First-principles data

The reaction Si-O + H2 → Si-H + H-O of one molecule with one Si-O bond in amorphous carbon-doped silicon oxide (SiCOH) with a methyl/Si molar ratio of one third (represented by Si30C10O55H30) (one scissile bond of 1.62 Å selected for a low-lying transition state, with 4 O around the target Si and 2 Si around the leaving O, whose other bond is at 122° to it) was studied in PBE0-D3(BJ) on r2SCAN+rVV10 geometries (remark: the same calculation in r2SCAN+rVV10 missed its lab check on reaction energies; the glass is a bond-switching model), where its ΔE_r with respect to the isolated gas molecule and the empty glass host (exothermic if < 0) equals 0.79 eV.
Within r2SCAN on HSE06 geometries, an interstitial As atom (As_i) in diamond cubic silicon (Fd-3m, #227) (charge 0, spin 1/2, about Cs symmetry, nucleus: Si with 1 As at 2.27 Å and 3 Si at 2.28 to 2.37 Å, 2.27 Å from the atom with the most spin) (remark: the isotropic part lacks core polarization) is found to have a ²⁹Si Fermi contact term of -6.96 MHz and a ²⁹Si dipolar hyperfine coupling T (A∥ = a_iso + 2T) of -10.7 MHz.
Within RPBE ΔSCF on r2SCAN+rVV10 geometries, a C atom (bonded to 3 H and Si; one of 3 alike) of intact adsorbed SiMe3(OMe) on bare RuAl (110) substrate (coverage = 1.00/nm2) (remark: not checked against measurements; at best metastable, as a reacted form is lower; the hole is probably overscreened in this small cell; a charge-transfer final state, so the main line may lie higher) is found to have a core-level C 1s binding-energy shift (relative to C bonded to 3 H and Si in gaseous SiMe3(OMe), after adding the adsorbate-free surface's work function) of 0.06 eV.
Within r²SCAN, the 90° Shockley partial dislocation on the basal plane in indium nitride (P63mc, #186) (b = 1/3⟨1-100⟩, ξ ∥ ⟨11-20⟩, gliding on (0001), best core geometry from the search, dipole configuration under periodic boundary conditions, core spacing 12 Å) (remark: not checked against measurements; the cell has little or no gap, so it may not be converged) is found to have a min. bond angle (N core) of 76 ° and a largest bond angle in the N core of 151 °.
Within scalar-relativistic r2SCAN, an isolated pair of neutral Mn and Re atoms (lowest electronic state found, spin-unrestricted) is found to have a spin-squared expectation value ⟨S²⟩ at 0.7 Å of 2.16, a spin-squared expectation value ⟨S²⟩ at 0.8 Å of 2.08, a spin-squared expectation value ⟨S²⟩ at 0.9 Å of 2.09, a spin-squared expectation value ⟨S²⟩ at 1 Å of 2.09, a spin-squared expectation value ⟨S²⟩ at 1.1 Å of 2.05 and a spin-squared expectation value ⟨S²⟩ at 1.2 Å of 2.01.
Within LAK on r2SCAN geometries, an O atom (bonded to 2 In and 2 Zn; 3.66 Å from the defect) at interstitial H (charge -1; as a hydroxyl; nearest metals Zn at 2.5 Å, Zn at 2.6 Å, Ga at 2.7 Å, Zn at 2.8 Å and Ga at 3.2 Å) in a-InGaZnO4 obtained at a quenching rate of 3 K ps⁻¹ (remark: such values missed their lab check; a learned potential made the glass; metals trap two of the electrons, and in HSE06 such forms are almost never as stable as charge +1; includes a lasting rearrangement of the glass) is found to have a ¹⁷O NMR quadrupolar coupling parameter C_Q of 2.87 MHz.
Within r²SCAN, the Si–vacancy pair (VW–SiW) in bcc tungsten (in the energetically most favorable arrangement on its migration route) (remark: the same calculation in PBEsol missed its lab check) is found to have an Ω_rel of -8.5 Å³.
Within optB88-vdW//rev-vdW-DF2, the ring species cyclo[CH(CH2CH3)CH2CH2CH2CH2] adsorbed on Si-terminated IrSi(011), axes ordered b < a < c (remark: the same calculation in rev-vdW-DF2 missed its lab check) is found to have a surface binding energy of the adsorbate, E_b (negative if bound) of -0.80 eV and an E_f (vs. CH4(g), H2(g)) of 3.85 eV.
Within transition-state theory on r2SCAN+rVV10, bis(ethylcyclopentadienyl)ruthenium adsorbed on a full inhibitor layer of 2,2,6,6-tetramethyl-3,5-heptanedione (enol) (bound by Hthd → C11H19O2* + ½ H2; 1.9 per nm²) on Ru(0001) (clean surface) (surface cell area 1.57 nm², p = 10 Pa) (remark: not checked against measurements; with estimated vibrations) is found to have a base-10 logarithm of the equilibrium fractional coverage of the intact adsorbate at 250 °C, without reactions of -8.9.
a free-standing (011)-oriented film of polar orthorhombic HfO2 (Pmn21, 5 cation layers thick) (indexed on a 3.4 × 5.1 × 3.8 Å cell, in-plane lattice relaxed, with areas as cut, bare, faces named by its polarization as cut) was studied in LDA on r2SCAN+rVV10 geometries (remark: not checked against measurements; the film left that phase as it relaxed, and what it became depends on the search), where its surface excess energy per unit area relative to the parent crystal, averaged over both sides equals 0.947 J m-2, its E_rel (reference: bulk monoclinic P21/c) equals 357.7 meV per cation and its electron potential energy in vacuum outside the positive polar surface minus that outside the negative one equals 0.00 eV.
Within HSE06+rVV10 on r2SCAN+rVV10 geometries, one Cr atom on defect-free freestanding single-layer 1T-HfS2 (remark: the same calculation in r2SCAN+rVV10 missed its lab check) is found to have an adsorption energy at the most stable site, relative to the isolated atom (positive = bound) of 2.18 eV.
a 5-layer stack of WS2 in AbA BcB CaC AcA CaC stacking (stacking order: bottom → top, anions: uppercase) was studied in rev-vdW-DF2 (remark: not checked against measurements), where its interlayer spacing between layers 1 and 2 from the bottom (nearest atomic planes) equals 3.051 Å, its interlayer spacing between layers 2 and 3 from the bottom (nearest atomic planes) equals 3.050 Å, its interlayer spacing between layers 3 and 4 from the bottom (nearest atomic planes) equals 3.055 Å and its interlayer spacing between layers 4 and 5 from the bottom (nearest atomic planes) equals 3.056 Å.